Calculated properties

We ran BLYP on AgCu2Sn (Cmcm) (remark: doubtful: it includes the strain energy of another functional's geometry) and found that its heat of formation is 0.28 eV/atom.

We ran PET-OMat-S (machine-learned potential) on AgAl3 (C2/m) and found that its atomic volume is 16.7 Å3/atom.

When the (010) face of VGeSn (Fdd2) (6.7-Å-thick slab) is calculated with PBEsol (remark: doubtful), the avg. NN distance rNN is 2.627 Å, the vertical distance between the film's topmost and bottommost nuclei is 5.085 Å and the minimum interatomic distance is 2.505 Å.

When the (001) surface of Ti3O5 (Cmcm) (9.7 Å film) is calculated with LDA, the density of states within about 0.2 eV of the Fermi energy is 0.464 states/eV per atom.

We ran HSE06@PBE on a neutral vacancy on the tungsten sublattice (V_W) in a sheet of WSSe (36 atoms per supercell) (remark: doubtful) and found that its calculated largest energy gap near the Fermi level is 0.780 eV.

When the (11-20) face of CaGa2 (P63/mmc) (9.0-Å-thick slab) is calculated with PBE, the density of states within about 0.2 eV of the Fermi energy is 0.684 states/eV per atom.

We ran PBE on the (100) face of PdAuSn8 (C222) (9.9-Å-thick slab) and found that its surface energy per unit area is 0.56 J/m².

When Y2Sc4AlInN8 (P-1) is calculated with LDA, the conduction-band effective mass is 0.34 m_0.